Compound  Case  Theory  Remark  Result
Si(111) with one H bonded to every outermost Si atom  etch step (*Si)GeH2(OH) + HF(g) → *SiH + GeH2F(OH)(g) (HF breaking the last Ge-Si back bond), A = 1.15 nm² per surface cell  HSE06-D3(BJ)//r2SCAN+rVV10  not checked against measurements  E_ads of the reactant prior to reaction (more negative = stronger binding) -0.52 eV; reaction energy ΔE = E(separated products) − E(separated reactants) -0.02 eV; reaction energy from the separated reactants to the adsorbed products, before desorption -0.27 eV; desorption energy of the volatile product 0.25 eV
Ge(001) surface with a 2×1 surface unit cell and H termination  reaction GaCl3(g) + H* → GaCl2* + HCl(g) (exchange with a surface group; the two bonds swap partners) at a surface Ge atom, lateral cell area of 2.56 nm²  ωB97M-V//r2SCAN+rVV10 with a CCSD(T) cluster correction  not checked against measurements  adsorption energy before reaction, E(adsorbed) − E(separated) -0.81 eV; net reaction energy including product desorption, from separated reactants to separated products -0.04 eV; reaction energy from separated reactants to adsorbed products, before desorption -0.40 eV; desorption energy of the gas-phase product 0.36 eV
SiO2(101) (α-cristobalite, 4.9 F/nm²)  etch step (*O)3SiF + H2O(g) → (*O)2SiF(OH) + *OH (H2O breaking the Si-O back bond), 1.63 nm² slab model  HSE06-D3(BJ)//r2SCAN+rVV10 with a CCSD(T) cluster correction  not checked against measurements  E_ads = E(surface + reactant) − E(surface) − E(reactant) -0.26 eV; relative energy of the product (separated reactants = 0) 0.47 eV
clean Si(001)-2×1 with its top two layers of Ge  reaction SiH4(g) → SiH3* + H* (dissociative adsorption) at the two atoms of one dimer (bare Ge and bare Ge), lateral cell area of 2.36 nm²  RPBE//r2SCAN+rVV10  not checked against measurements  adsorption energy before reaction, E(adsorbed) − E(separated) 0.09 eV; product energy referenced to the separated reactants -0.79 eV
bare W(110)  reaction Ti(NMe2)4 → Ti(NMe2)3* + NMe2* (dissociative adsorption), 1.13 nm² cell  RPBE//r2SCAN+rVV10  not checked against measurements  adsorption energy before reaction, E(adsorbed) − E(separated) -0.10 eV; product energy referenced to the separated reactants 0.16 eV; reaction energy for the lowest-energy site found, from separated reactants to product -0.80 eV
bare GaN(10-10)  etch step *GaCl + Cl2(g) → *GaCl-Cl + Cl (on 1 N) (Cl2 splitting its Cl-Cl bond; once the site has reacted with 1 Cl2), 0.99 nm² cell  HSE06-D3(BJ)//r2SCAN+rVV10  not checked against measurements  E_ads of the reactant prior to reaction (more negative = stronger binding) -0.69 eV
clean a-HfO2  etch step PF3(g) → F (on 1 Hf) + PF2 (on 1 O) (PF3 breaking its P-F bond), A = 1.19 nm² per surface cell  HSE06-D3(BJ)//r2SCAN+rVV10  not checked against measurements; one patch of a glass that a learned potential made  E_ads of the reactant prior to reaction (more negative = stronger binding) -0.81 eV; energy of reaction, separated reactants to product -2.11 eV
4H-SiC(000-1):H  reaction H(g) + H* → H2(g) (abstraction by a radical) at a surface C atom, lateral cell area of 0.98 nm²  HSE06-D3(BJ)//r2SCAN+rVV10  not checked against measurements  adsorption energy before reaction, E(adsorbed) − E(separated) 0.01 eV; net reaction energy including product desorption, from separated reactants to separated products -0.07 eV; reaction energy from separated reactants to adsorbed products, before desorption -0.16 eV; desorption energy of the gas-phase product 0.09 eV